Simulation summary

formula; space group; case; theory; remark; result
silicon carbodiimide nitride (Si2CN4); Aea2; P_i center; r2SCAN with HSE06 band edges; "a lower state may be missing; such peaks were too low in GaN"; vertical emission energy for radiative electron capture by the 0 state 1.10 eV
ordered In0.25Al0.75As; P-43m; Sr_Al center, ordered alloy; r2SCAN with HSE06 band edges + a polaron self-interaction correction; "such peaks were too low in GaN; this method missed its lab check on levels"; vertical emission energy for radiative electron capture by the 0 state 1.31 eV
cubic lanthanum(III) oxide; -; Ag_La center, 24d Wyckoff site with 6 oxygen neighbors, average site–O distance 2.45 Å; r2SCAN with HSE06 band edges; "a charge may not be stable; such peaks were too low in GaN"; vertical emission energy for radiative electron capture by the -1 state 1.77 eV
ordered AlSb0.5As0.5; P-4m2; Fe_i center, ordered alloy; r2SCAN+rVV10 with HSE06 band edges; "a lower state may be missing; such peaks were too low in GaN"; luminescence peak if a centre of charge 0 captures a hole radiatively 0.95 eV
zircon (ZrSiO4); -; Ca_Si center; r2SCAN with HSE06 band edges + a polaron self-interaction correction; such peaks were too low in GaN; vertical emission energy for radiative electron capture by the -1 state 2.48 eV
ordered Mg0.5Zn0.5Se; P-4m2; Na_Mg center, ordered alloy; r2SCAN+rVV10 with HSE06 band edges + a polaron self-interaction correction; "such peaks were too low in GaN; this method missed its lab check on levels"; vertical emission energy for radiative electron capture by the 0 state 1.81 eV
ordered AlSb0.125As0.875; F-43m; Mn_Al center, ordered alloy, 16e site, 3 As + 1 Sb neighbours at a mean 2.49 Å; r2SCAN with HSE06 band edges; "such peaks were too low in GaN; this method missed its lab check on levels"; luminescence peak if a centre of charge -1 captures a hole radiatively 0.71 eV
ordered GeSe0.75S0.25; P-1; Pd_i center, ordered alloy; r2SCAN+rVV10 with HSE06 band edges; "a lower state may be missing; such peaks were too low in GaN"; vertical emission energy for radiative electron capture by the +2 state 1.05 eV
InAlP2; P-4m2; vanadium (V, which isn't a vacancy) on In's site; r2SCAN with HSE06 band edges; "such peaks were too low in GaN; this method missed its lab check on levels"; luminescence peak if a centre of charge -1 captures a hole radiatively 1.65 eV
Mg3CdTe4; P-43m; interstitial Pt, an ordered alloy; r2SCAN+rVV10 with HSE06 band edges; "a lower state may be missing; such peaks were too low in GaN"; vertical emission energy for radiative electron capture by the +1 state 1.67 eV
luzonite Ga0.75Al0.25As; P-43m; Ta_Al center, ordered alloy; r2SCAN with HSE06 band edges; such peaks were too low in GaN; vertical emission energy for radiative electron capture by the +1 state 0.92 eV
rhombohedral lanthanum aluminum oxide; R-3c; Ca_Al center; r2SCAN with HSE06 band edges + a polaron self-interaction correction; "such peaks were too low in GaN; this method missed its lab check on levels"; vertical emission energy for radiative electron capture by the 0 state 3.08 eV
ordered GeSe0.25S0.75; P-1; Si_S center, atomically ordered alloy, substitution at the 2i Wyckoff site, 3 neighbouring Ge atoms, average site–Ge distance 2.44 Å; r2SCAN+rVV10 with HSE06 band edges; "a charge may not be stable; such peaks were too low in GaN"; vertical emission energy for radiative electron capture by the -1 state 0.76 eV
1T-hafnium(IV) sulfide; P-3m1; vanadium on the hafnium site; r2SCAN+rVV10 with HSE06 band edges; "such peaks were too low in GaN; this method missed its lab check on levels"; vertical emission energy for radiative electron capture by the 0 state 0.78 eV
2H-molybdenum(IV) selenide; P63/mmc; Sc_Mo center; r2SCAN+rVV10 with HSE06 band edges; "such peaks were too low in GaN; this method missed its lab check on levels"; vertical emission energy for radiative electron capture by the 0 state 1.03 eV
ordered Hf0.5Zr0.5O2; P-1; Au_i center, ordered alloy; r2SCAN with HSE06 band edges; "a lower state may be missing; the carriers may be the host's own; an unsure finite-size correction; such peaks were too low in GaN"; vertical emission energy for radiative electron capture by the +3 state 2.02 eV